compound  symmetry  case  method  remark  maximum zone-center phonon frequency (no LO-TO splitting) [1/cm]
intermetallic NbZn₂  Immm  cell parameters taken from NbPd₂  r2SCAN  without LO-TO splitting  216